Calculated properties

monoclinic hafnium oxide in P2_1/c, La_Hf center, charge +2, spin 3/2, about C1 symmetry, nucleus: La with 7 O at 2.34 to 2.42 Å, part of the defect, 4.31 Å from the atom with the most spin by r²SCAN on HSE06 geometries (remark: a lower, rearranged state exists) → net spin on the atom (in its Voronoi cell) 0.043 electrons
α-quartz silica in P3_221, O_i–As_Si pair, charge 0, spin 1/2, about C1 symmetry, nucleus: Si with 4 O at 1.60 to 1.61 Å, 3.57 Å from the atom with the most spin by HSE → net spin on the atom (in its Voronoi cell) 0.000 electrons
diamond cubic silicon in Fd-3m, Ir_i center, charge 0, spin 1/2, about Cs symmetry, nucleus: Si with 4 Si at 2.35 to 2.36 Å, 8.12 Å from the atom with the most spin, mean of 2 alike by HSE → net spin on the atom (in its Voronoi cell) 0.011 electrons, net s spin on the atom (in its PAW sphere) 0.001 electrons, net p spin on the atom (in its PAW sphere) 0.004 electrons
rutile titanium dioxide, Al_Ti center, charge +1, spin 1, about Cs symmetry, nucleus: Al with 6 O at 1.87 to 1.95 Å, part of the defect, 1.95 Å from the atom with the most spin by r²SCAN on HSE06 geometries → net spin on the atom (in its Voronoi cell) -0.014 electrons
zinc blende indium phosphide, V_P center, charge 0, spin 1/2, about D2d symmetry, nucleus: P with 4 In at 2.56 to 2.65 Å, 2.65 Å from the atom with the most spin, mean of 4 alike by r²SCAN on HSE06 geometries (remark: this charge is never the stable one; a mean over unlike nuclei or directions) → net spin on the atom (in its Voronoi cell) -0.005 electrons
zinc blende Si0.5Ge0.5, H_i center, an ordered alloy, charge 0, spin 1/2, about C3v symmetry, nucleus: Si with 4 Ge at 2.40 to 2.41 Å, 6.11 Å from the atom with the most spin, mean of 3 alike by HSE (remark: this charge is never the stable one; probably depends on the cell's size; sensitive to the k-mesh) → net spin on the atom (in its Voronoi cell) 0.011 electrons, net p spin on the atom (in its PAW sphere) 0.004 electrons
4H-SiC in P63mc, F on C's site next to a vacancy of Si, 4H polytype, charge -2, spin 1/2, on the hexagonal site of Si and the quasi-cubic site of C, about C1 symmetry, nucleus: F with 1 Si at 1.63 Å, part of the defect, 2.75 Å from the atom with the most spin by r²SCAN on HSE06 geometries → net spin on the atom (in its Voronoi cell) 0.012 electrons
sinoite (disilicon dinitride oxide), Sn_Si center, charge -1, spin 1/2, about C1 symmetry, nucleus: Sn with 1 O at 2.02 Å and 3 N at 2.05 to 2.11 Å, part of the defect and with the most spin by r²SCAN on HSE06 geometries (remark: this charge is never the stable one) → net spin on the atom (in its Voronoi cell) 0.434 electrons